{"formula": "Zr2Be17", "sg": "R-3m", "case": "r2SCAN structure", "xc": "DFT-HSE06", "Fermi velocity averaged over the Fermi surface [×10⁵ m/s]": 7.26}
{"formula": "a-InGaZnO₄ model prepared by cooling at 3 K/ps", "case": "O atom (bonded to 1 In and 2 Ga; 3.16 Å from the defect) at an O vacancy (charge 0; the missing O was bonded to 2 Ga and 2 Zn; nearest metals Ga at 1.5 Å, Zn at 1.8 Å, Zn at 1.9 Å, Ga at 2.4 Å and Zn at 3.5 Å)", "xc": "LAK on r2SCAN geometries", "remark": "such values missed their lab check; a learned potential made the glass; the sign means little, as η is near 1", "NQCC C_Q for ¹⁷O [MHz]": -4.26}
{"formula": "SiC (silicon carbide)", "sg": "#186", "case": "Ga substituting for Si at the (0001) single Shockley-type stacking fault, (4,2) in Zhdanov notation,, 6H polytype, Zhdanov notation read towards the Si face, charge state -1", "xc": "HSE06 on r2SCAN geometries", "remark": "not checked against measurements", "dopant segregation energy at the site closest to the fault plane, taken from the side of the polar fault with the lower dopant energy, negative values meaning segregation is favored [eV]": 0.011, "dopant segregation energy at the most favorable site near the fault, taken from the side of the polar fault with the lower dopant energy, negative values meaning segregation is favored [eV]": -0.045}
{"formula": "amorphous oxide with a metal composition of In:Ga:Zn = 1:1:2", "case": "In atom (neighbours O at 2.09, 2.09, 2.28 and 2.34 Å; nearest metal Zn at 3.00 Å; 1.6 Å from the defect) with the most spin in its sphere at an O vacancy holding one H (charge 0; as H on metal; the missing O was bonded to 1 In and 2 Zn; nearest metals In at 1.6 Å, Zn at 2.2 Å, Zn at 2.4 Å, Zn at 3.1 Å and Ga at 3.4 Å)", "xc": "DFT-r2SCAN", "remark": "not checked against measurements; a learned potential made the glass; it may ionize in a larger cell; this method's Ga and In couplings were 30 to 70% too small in two measured radicals; the isotropic part lacks core polarization; this form is never the stable one in HSE06", "isotropic ¹¹⁵In HFCC [MHz]": 3287, "weakest principal hyperfine coupling to the indium-115 nucleus [MHz]": 3214, "¹¹⁵In hyperfine coupling tensor principal component (intermediate in magnitude) [MHz]": 3219, "principal value of A(¹¹⁵In) with the largest magnitude [MHz]": 3427}
{"formula": "a-Ga₂O₃", "case": "Ga atom (neighbours O at 1.87, 1.89, 1.94, 1.98 and 2.17 Å; nearest metal Ga at 2.83 Å; 1.9 Å from the defect) at an O vacancy (charge +1; the missing O was bonded to 3 Ga; nearest metals Ga at 1.8 Å, Ga at 1.9 Å, Ga at 2.2 Å, Ga at 3.4 Å and Ga at 3.5 Å)", "xc": "LAK on r2SCAN geometries", "remark": "not checked against measurements; a learned potential made the glass; the isotropic part lacks core polarization; this form is never the stable one in HSE06", "⁶⁹Ga isotropic HFC constant [MHz]": 156, "smallest-magnitude ⁶⁹Ga A-tensor principal value [MHz]": 141, "intermediate-magnitude principal component of the gallium-69 hyperfine interaction [MHz]": 142, "principal ⁶⁹Ga hyperfine coupling constant of largest magnitude [MHz]": 186}
{"formula": "gas-phase CH₃OH activation by RhCl(CO) through oxidative addition to yield RhH(CH₃O)Cl(CO)", "xc": "transition-state theory with Eckart tunneling on ωB97M-V//ωB97X-D3(BJ)", "remark": "this method missed its lab check on rates; needs a change of spin, so may be far slower; may be far slower at low pressure", "log10 of the ratio of the singlet-path reaction rate to the collision rate at 100 °C in the high-pressure limit": -12.1, "log10 of the ratio of the singlet-path reaction rate to the collision rate at 200 °C in the high-pressure limit": -10.6, "log10 of the ratio of the singlet-path reaction rate to the collision rate at 300 °C in the high-pressure limit": -9.6, "log10 of the ratio of the singlet-path reaction rate to the collision rate at 400 °C in the high-pressure limit": -8.8}
{"formula": "the gas-phase dissociative electron attachment e⁻ + BMe(NEt2) → BMe + NEt2⁻", "xc": "B2GP-PLYP-D3(BJ)//ωB97X-D3(BJ)", "remark": "not checked against measurements", "minimum energy thermochemically required for the reaction at 0 K [eV]": 3.52}
{"formula": "bixbyite In2O3", "sg": "Ia-3", "case": "interstitial O, charge -1, spin 1/2, about C1 symmetry, nucleus: In with 7 O at 2.14 to 2.38 Å, 2.38 Å from the atom with the most spin", "xc": "r2SCAN on HSE06 geometries", "remark": "this charge is never the stable one; the isotropic part lacks core polarization", "A_iso(¹¹⁵In) [MHz]": -158, "¹¹⁵In anisotropic HF coupling A_aniso (A∥ = A_iso + 2A_aniso) [MHz]": 3.90}
{"formula": "diamond cubic silicon", "sg": "#227", "case": "substitutional Te atom", "xc": "DFT-HSE06", "remark": "a further charge may be stable", "max. stable charge state q [e]": 2, "lower limit of the stable charge states [e]": 0.00}
{"formula": "α-cristobalite SiO₂(101) with a single-silanol density of 4.9 nm⁻²", "case": "band of the Si-O stretch of O bonded to Hf and Si (mixed with the Hf-O stretch of O bonded to Hf and Si; one mode per cell) at the reacting site after the step Hf-O-H* + ZrCl4 → Hf-O-ZrCl3* + HCl (earlier: HfCl4 binds at O-H and loses Cl as HCl, then H2O replaces the grafted group's Cl with OH, releasing HCl (three times)), 1.6 nm² supercell", "xc": "DFT-PBEsol", "remark": "not checked against measurements; the product may have lower forms", "IR band intensity per simulation cell (electric field along the surface normal) [km/mol]": 180}
{"formula": "gas-phase reaction BBr3(NMe3) → BBr3 + NMe3", "xc": "ωB97M-V//PBE0-D3(BJ)", "remark": "this method missed its lab check", "reaction enthalpy for bond cleavage at 298 K [kJ/mol]": 139.6, "ΔG (298 K, 1 bar) [kJ/mol]": 84, "ΔG (500 K, 1 bar) [kJ/mol]": 46, "ΔG (700 K, 1 bar) [kJ/mol]": 9}
{"formula": "a-HfO₂ (6.7 OH/nm²)", "case": "reaction [C4H9S]* + Hf(MeCp)2Me2 → Me* + [C4H9S]Hf(MeCp)2Me (Hf(MeCp)2Me2 = dimethylbis(methylcyclopentadienyl)hafnium) at a full inhibitor layer of butanethiol (bound by BuSH + OH* → C4H9S* + H2O; 3.3 per nm²), 1.19 nm² surface unit cell", "xc": "r2SCAN+rVV10", "remark": "an unconfirmed saddle; one patch of a glass that a learned potential made", "Bader atomic charge of the S atom taking part in the reaction, at the transition state [e]": -0.65, "Bader atomic charge of the C atom taking part in the reaction, at the transition state [e]": -0.54}
{"formula": "the second transition state in the aqueous cleavage of the Si-O bond of SiF2-O in the ring SiF2O(SiH2O)2 (a cluster model of strained SiO2) by H3PO4", "case": "3 further explicit waters, etchant at 1 mol/L, associative path; at this point: H transfer", "xc": "B3LYP-D4/C-PCM", "Si–O(leaving group) distance [Å]": 1.890, "magnitude of the imaginary vibrational frequency [cm^-1]": 491}
{"formula": "one Pt atom on suspended single-layer 1H-MoSe₂ with a vacancy cluster of one Mo plus its six nearest-neighbour Se atoms", "xc": "r2SCAN+rVV10", "remark": "not checked against measurements; the empty opening is metastable; the atom falls into the opening, which then holds it; leaving the opening costs more", "barrier to cross the sheet from its landing position [eV]": 0.00}
{"formula": "Σ5 (210)[001] symmetric tilt coincidence-site-lattice boundary in CsCl-type RuAl with S occupying the Al site", "case": "solute coverage of one atom per 1.19 nm²", "xc": "DFT-PBEsol", "remark": "not checked against measurements", "Rice-Wang embrittlement energy per solute atom, signed negative for embrittlers and positive for cohesion enhancers, solute at its lowest-energy site on either fracture surface [eV]": -0.73}
{"formula": "SiHCl₃* -> SiCl₃* + H* on δ-Ni₂Si(100) with Ni termination, in the b < a < c setting", "xc": "r2SCAN+rVV10//rev-vdW-DF2", "remark": "the same calculation in rev-vdW-DF2 missed its lab check; it probably has a faster way to split", "ETS − EIS, with the adsorbed reactant as initial state [eV]": 0.06, "saddle-point energy with respect to the gaseous reactant [eV]": -1.75}
{"formula": "gas-phase dissociative ionization e⁻ + Ru(allyl)I(CO)2 → Ru(allyl)I(CO) + CO⁺ + 2 e⁻", "xc": "PBE0-D3(BJ)//ωB97X-D3(BJ)", "remark": "not checked against measurements", "minimum energy thermochemically required for the reaction at 0 K [eV]": 15.40}
{"formula": "CH₃ adsorbed on the Co/Si-terminated CoSi₂(110) surface", "xc": "detailed balance with unit sticking on r2SCAN+rVV10//rev-vdW-DF2", "remark": "the same calculation in rev-vdW-DF2 missed its lab check on binding energies", "log₁₀ of the desorption rate coefficient in s⁻¹ at 200 °C": -6.0, "log₁₀ of the desorption rate coefficient in s⁻¹ at 300 °C": -2.1, "log₁₀ of the desorption rate coefficient in s⁻¹ at 400 °C": 0.6}
{"formula": "bare W(110)", "case": "reaction HfI4 → HfI3* + I*, 1.13 nm² cell, gas at 10 Pa", "xc": "transition-state theory on rev-vdW-DF2//r2SCAN+rVV10", "remark": "this method missed its lab check on sticking probabilities; other bonds change too", "log10(k_rev/s⁻¹) at 250 °C": 10.0}
{"formula": "the gas-phase dissociative electron attachment e⁻ + SiH2ClBr → SiH2Br⁻ + Cl", "xc": "CCSD(T)//ωB97X-D3(BJ)", "remark": "not checked against measurements", "minimum energy thermochemically required for the reaction at 0 K [eV]": 2.64}
{"formula": "reactant complex of the gas-phase reaction HfCp2Cl2 + C6H5OH → Hf(OC6H5)CpCl2 + CpH", "case": "singlet; second reactant: a molecular model of a phenolic hydroxyl; surface modeled: an oxidised carbon mask, or a resist", "xc": "ωB97X-D3(BJ)", "H–C distance (bond formed in the reaction) [Å]": 3.37, "MBO(H–C) for the bond formed during the reaction": 0.00}
{"formula": "Sn single atom on pristine 1H-phase MoSe₂ monolayer, free-standing", "case": "at the site where it adsorbs", "xc": "r2SCAN+rVV10", "Bader charge of Sn [e]": 0.25, "Hirshfeld spin moment of Sn [μB]": 1.36, "N↑ − N↓ [μB]": 2, "r_min(Sn–Se) [Å]": 2.65}
{"formula": "F atom adsorbed on the Al-terminated Al₃Ta(110) surface", "xc": "RPBE//rev-vdW-DF2", "remark": "the same calculation in rev-vdW-DF2 missed its lab check on binding energies", "adsorption Gibbs free energy ΔG_ads(T, p) at T = 200 °C and p = 10 Pa, harmonic approximation [eV]": -4.10, "adsorption Gibbs free energy ΔG_ads(T, p) at T = 300 °C and p = 10 Pa, harmonic approximation [eV]": -3.90, "adsorption Gibbs free energy ΔG_ads(T, p) at T = 400 °C and p = 10 Pa, harmonic approximation [eV]": -3.69}
{"formula": "CH₂CHC(ads) → CHCHC(ads) + H(ads) on Al-terminated γ-TiAl(110)", "xc": "rev-vdW-DF2", "carbon-hydrogen distance in the activated complex (bond being broken) [Å]": 1.44, "ν_imag of the transition state (magnitude, slab frozen) [cm^-1]": 747, "Bader charge on the adsorbate in the transition state (net) [e]": -3.06, "ZPE correction to the forward barrier [eV]": -0.17}